DFT results

compound	system	theory	remark	result
a-Si3N4 surface bearing 4.3 NH2 groups and 4.3 NH groups per nm²	reaction N-H* + HfCl4 → N-HfCl3* + HCl at a full inhibitor layer of pivalic acid (bound by tBuCOOH + NH2* → C5H9O2* + NH3; 3.4 per nm²), less one molecule per cell,, A = 1.16 nm², P = 10 Pa	transition-state theory on HSE06-D3(BJ)//r2SCAN+rVV10	not checked against measurements; from a constrained structure, not a true saddle; its edge-sharing tetrahedra may be unusually reactive; one patch of a glass that a learned potential made; the slab has a lower form; the true top may be higher; with estimated vibrations	Arrhenius activation energy of the reaction from the adsorbed state (250 °C) 1.77 eV; log10 of the rate constant of the reaction from the adsorbed state in s⁻¹ (250 °C) -4.0; log10 of the reaction probability per collision (250 °C) -8.6
clean TiN(100)	reaction triazole → C2H2N3* + H* (by N-H scission, with the H going to the surface's N; triazole = 1,2,4-triazole), A = 1.16 nm², P = 10 Pa	transition-state theory on optB88-vdW//r2SCAN+rVV10	r2SCAN+rVV10 missed its lab check on sticking probabilities	Arrhenius activation energy of the reaction from the adsorbed state (250 °C) 0.18 eV; log10 of the rate constant of the reaction from the adsorbed state in s⁻¹ (250 °C) 11.1; log10 of the reverse rate constant in s⁻¹ (250 °C) 9.8; log10 of the forward rate per site in s⁻¹, ignoring the reverse reaction (250 °C) 4.4
bare W(110)	reaction HfCp(NMe2)3 → C11H22HfN3* + H* (by C-H scission; HfCp(NMe2)3 = (cyclopentadienyl)tris(dimethylamido)hafnium) at a full inhibitor layer of trichloro(propyl)silane (bound by Si(nPr)Cl3 → SiC3H7* + 3 Cl*; 1.3 per nm²), 1.48 nm² cell, gas at 10 Pa	transition-state theory on rev-vdW-DF2//r2SCAN+rVV10	not checked against measurements; the inhibitors move aside, over an unknown barrier; with estimated vibrations	Arrhenius activation energy of the reaction from the adsorbed state (250 °C) 0.57 eV; log10 of the rate constant of the reaction from the adsorbed state in s⁻¹ (250 °C) 7.6; log10 of the reverse rate constant in s⁻¹ (250 °C) 3.1; log10 of the reaction probability per collision (250 °C) -7.8
clean ruthenium (0001) surface	reaction RuCp2 → C10H9Ru* + H* (by C-H scission; RuCp2 = bis(cyclopentadienyl)ruthenium) at a full inhibitor layer of aniline (bound by aniline → C6H6N* + ½ H2; 1.9 per nm²), A = 1.57 nm², P = 10 Pa	transition-state theory on optB88-vdW//r2SCAN+rVV10	not checked against measurements; with estimated vibrations	Arrhenius activation energy of the reaction from the adsorbed state (250 °C) 0.44 eV; log10 of the rate constant of the reaction from the adsorbed state in s⁻¹ (250 °C) 7.8; log10 of the reverse rate constant in s⁻¹ (250 °C) 6.3; log10 of the reaction probability per collision (250 °C) -0.4
amorphous SiO2 with 4.1 OH/nm²	reaction O-H* + HfCp(OMe)3 → O-Hf(C5H5)(OMe)2* + MeOH (HfCp(OMe)3 = (cyclopentadienyl)trimethoxohafnium) at a full inhibitor layer of acetic acid (bound by AcOH + OH* → C2H3O2* + H2O; 3.4 per nm²), less one molecule per cell,, A = 1.45 nm², P = 10 Pa	transition-state theory on ωB97M-V//r2SCAN+rVV10	not checked against measurements; one patch of a glass that a learned potential made; the slab has a lower form; with estimated vibrations	Arrhenius activation energy of the reaction from the adsorbed state (250 °C) 0.64 eV; log10 of the rate constant of the reaction from the adsorbed state in s⁻¹ (250 °C) 6.9; log10 of the reverse rate constant in s⁻¹ (250 °C) 6.3; Arrhenius activation energy of desorption of the gaseous product (250 °C) 0.50 eV; log10 of the rate constant of desorption of the gaseous product in s⁻¹ (250 °C) 12.1; log10 of the reaction probability per collision (250 °C) -3.0
amorphous HfO2 with 6.7 OH/nm²	reaction Ru(tmm)(CO)3 → Ru(tmm)(CO)2* + CO (Ru(tmm)(CO)3 = tricarbonyl(trimethylenemethane)ruthenium) at a full inhibitor layer of aniline (bound by aniline + OH* → C6H6N* + H2O; 4.2 per nm²), less one molecule per cell,, A = 1.19 nm², P = 10 Pa	transition-state theory on r2SCAN+rVV10	not checked against measurements; from a constrained structure, not a true saddle; one patch of a glass that a learned potential made; with estimated vibrations	Arrhenius activation energy of the reaction from the adsorbed state (250 °C) 2.39 eV; log10 of the prefactor of the reaction from the adsorbed state in s⁻¹ (250 °C) 13.2; log10 of the rate constant of the reaction from the adsorbed state in s⁻¹ (250 °C) -9.8; log10 of the reaction probability per collision (250 °C) -22.9
amorphous Al2O3 with 7.2 OH per nm²	reaction [CHO2]* + Mo(CO)6 → [CHO2]Mo(CO)5* + CO at a full inhibitor layer of HCOOH (bound by HCOOH + OH* → CHO2* + H2O; 4.5 per nm²), 1.11 nm² cell, gas at 10 Pa	transition-state theory on optB88-vdW//r2SCAN+rVV10	not checked against measurements; one patch of a glass that a learned potential made; the slab has a lower form; with estimated vibrations	Arrhenius activation energy of the reaction from the adsorbed state (250 °C) 1.28 eV; log10 of the rate constant of the reaction from the adsorbed state in s⁻¹ (250 °C) 0.4; log10 of the reverse rate constant in s⁻¹ (250 °C) 7.2; log10 of the reaction probability per collision (250 °C) -9.9
bare Cu(111)	reaction [C6H6N]* + Hf(MeCp)2Me(OMe) → Me* + [C6H6N]Hf(MeCp)2(OMe) (Hf(MeCp)2Me(OMe) = methoxo(methyl)bis(methylcyclopentadienyl)hafnium) at a full inhibitor layer of aniline (bound by aniline → C6H6N* + ½ H2; 5.4 per nm²), less one molecule per cell,, 1.48 nm² cell, gas at 10 Pa	transition-state theory on rev-vdW-DF2//r2SCAN+rVV10	not checked against measurements; a higher saddle may lie on the way; a surface atom is drawn up, over an unknown barrier; an inhibitor lifts off the surface, over an unknown barrier; from a constrained structure, not a true saddle; with estimated vibrations	Arrhenius activation energy of the reaction from the adsorbed state (250 °C) 1.48 eV; log10 of the rate constant of the reaction from the adsorbed state in s⁻¹ (250 °C) -2.7; log10 of the reverse rate constant in s⁻¹ (250 °C) 10.0; log10 of the reaction probability per collision (250 °C) -17.3
clean molybdenum (110) surface	reaction MoCp2H2 → C10H11Mo* + H* (by C-H scission; MoCp2H2 = bis(cyclopentadienyl)dihydridomolybdenum) at a full inhibitor layer of (dimethylamino)trimethylsilane (bound by SiMe3(NMe2) → SiC5H14N* + ½ H2; 2.0 per nm²), A = 1.54 nm², P = 10 Pa	transition-state theory on optB88-vdW//r2SCAN+rVV10	not checked against measurements; from a constrained structure, not a true saddle; the inhibitors move aside, over an unknown barrier; the top may be a constrained point on the way into the layer; with estimated vibrations	Arrhenius activation energy of the reaction from the adsorbed state (250 °C) 0.70 eV; log10 of the rate constant of the reaction from the adsorbed state in s⁻¹ (250 °C) 5.4; log10 of the reverse rate constant in s⁻¹ (250 °C) -6.8; log10 of the reaction probability per collision (250 °C) -5.3